Computed values

Calculations on N on As's site in free-standing monolayer arsenene (buckled honeycomb) with r2SCAN+rVV10 yield a most stable charge with Fermi level in mid gap of 0.00 e.
Calculations on gaseous GaO2 (name: gallium dioxide) with B2GP-PLYP-D3(BJ)//ωB97X-D3(BJ) yield an adiabatic electron affinity of 4.11 eV.
Calculations on RuO₄(ads) on bare α-phase Al₂O₃(0001) (molecular adsorption, coverage 0.73 nm⁻²) with r2SCAN+rVV10 (remark: the gap nearly closes, so it's sensitive to the cell and method) yield a net Bader charge on the adsorbate of -1.02 e, a vacuum level shift on adsorption of 0.09 eV and a magnitude of the adsorbate's Hirshfeld spin moment of 1.01 μB.
With CCSD(T)//ωB97X-D3(BJ), we obtain for dissociative electron attachment to gas-phase SnH₃(vinyl) yielding SnH₃⁻ and neutral C₂H₃ (remark: not checked against measurements) a thermochemical threshold energy at 0 K of 1.35 eV.
With HSE06 on r2SCAN geometries, we obtain for an O atom (bonded to 2 Ga and 1 Zn; 2.53 Å from the defect) at an O vacancy holding one H (charge -1; as H on metal; the missing O was bonded to 2 Ga and 2 Zn; nearest metals Ga at 1.5 Å, Ga at 1.6 Å, Zn at 1.9 Å, Zn at 2.4 Å and Zn at 2.9 Å) in gallium zinc oxide (amorphous, 1 Ga per 1 Zn) (remark: such values missed their lab check; a learned potential made the glass; metals trap two of the electrons, and in HSE06 such forms are almost never as stable as charge +1) a quadrupole coupling C_Q of ¹⁷O of 5.76 MHz.
With rev-vdW-DF2, we obtain for PFO* dissociation to PO* + F* at the (111) surface of iridium (remark: this method missed its lab check) an activation barrier from the adsorbed reactant of 0.99 eV.
Calculations on a Ga atom occupying a Si lattice site complexed with a F atom occupying a C lattice site in 4H-carborundum [#186] (4H, q = +2, C1 defect symmetry) with HSE06 at r2SCAN's lattice yield a bond length F-Si (the shortest at the defect) of 1.857 Å.
Calculations on an O atom (bonded to 1 In, 1 Ga and 2 Zn at 1.94 to 2.14 Å) in melt-quenched amorphous InGaZnO₄ (quench rate 3 K/ps) (pristine, quenched model 8) with r2SCAN with semicore states (remark: such values missed their lab check; a learned potential made the glass) yield a quadrupole coupling C_Q of ¹⁷O of 2.33 MHz.
Calculations on the reaction [C6H5N]H* + Hf(NMe2)4 → [C6H5N]Hf(NMe2)3* + HNMe2 (Hf(NMe2)4 = tetrakis(dimethylamido)hafnium) at a full inhibitor layer of aniline (bound by aniline + OH* → C6H6N* + H2O; 2.7 per nm²), less one molecule per cell, on amorphous TiO₂ surface bearing 4.1 OH groups per nm² (at a gas pressure of 10 Pa, in a 1.46 nm² simulation cell) with transition-state theory on optB88-vdW//r2SCAN+rVV10 (remark: not checked against measurements; one patch of a glass that a learned potential made; with estimated vibrations) yield a log10 of the rate constant of the reaction from the adsorbed state in s⁻¹ (250 °C) of -1.9.
With PBEsol on rescaled r2SCAN geometries (VASP), we obtain for Bi substituting for Al at the (111) coherent twin boundary in aluminium (Al) [#225] (remark: not checked against measurements) a segregation energy (on the site nearest the fault plane, negative if bound) of -0.126 eV.
Calculations on an N atom (in C6H6N; bonded to H and C, and to Hf of the surface; accepting an H bond from O) of the adsorbed product of the step OH* + aniline → NHPh* + H2O on monoclinic HfO₂(-111) hydroxylated to 2.3 bridged and 2.3 terminal OH groups/nm² (θ = 0.76 nm⁻²) with r2SCAN+rVV10 (remark: the product may have lower forms) yield a bond length N-H of 1.01 Å, a bond length N-C of 1.39 Å, a bond length N-Hf (to the surface) of 2.14 Å, a hydrogen-bond length from H to its acceptor (accepted from O) of 2.30 Å and a height above the adsorbate-free surface's top heavy atom of 0.2 Å.
Calculations on sodium interstitial in amorphous TiSi₂O₆ (charge state +1, averaged over cells) with r2SCAN (remark: a learned potential made the glass) yield a Bader charge of Na (at the transition state of migration) of 0.91 e, a net spin moment (at the transition state of migration) of 0 μB, a distance from Na to its nearest atom (at the transition state of migration) of 2.13 Å and a strain energy of the glass (at the transition state of migration) of 0.54 eV.